Calculated properties

Formula, Symmetry, Case, Functional, Remark, Result
α-Al2O3, R-3c, "interstitial Al, charge 0, spin 1/2, about C3 symmetry", HSE06, the state is in doubt, total spin population on the Al atoms 0.65 electrons; total spin population on the O atoms 0.35 electrons
wurtzite AlN, P63mc, "As on N's site, charge +2, spin 1, about Cs symmetry", DD-PBE0 on HSE06 geometries, -, total spin population on the Al atoms 0.26 electrons; total spin population on the As atoms 0.97 electrons; total spin population on the N atoms 0.77 electrons
monoclinic hafnium oxide, P2_1/c, "aluminum substitutional on hafnium adjacent to a nitrogen substitutional on oxygen (AlHf–NO), charge -1, spin 1/2, on the O site with 3 Hf at a mean 2.08 Å, about C1 symmetry", HSE06, this charge is never the stable one, total spin population on the Al atoms 0.00 electrons; total spin population on the Hf atoms 0.00 electrons; total spin population on the N atoms 0.88 electrons; total spin population on the O atoms 0.13 electrons
alpha-quartz silica, P3_221, "aluminum substitutional on silicon adjacent to an aluminum substitutional on silicon (AlSi–AlSi), charge -1, spin 1/2, about C1 symmetry", HSE06, -, total spin population on the Al atoms -0.01 electrons; total spin population on the O atoms 1.01 electrons; total spin population on the Si atoms 0.00 electrons
silicon, -, "substitutional aluminum dopant adjacent to a substitutional zinc dopant (AlSi–ZnSi), charge 0, spin 1/2, about Cs symmetry", DD-PBE0 on HSE06 geometries, the cell is far too small for this state, total spin population on the Al atoms 0.01 electrons; total spin population on the Si atoms 0.92 electrons; total spin population on the Zn atoms 0.07 electrons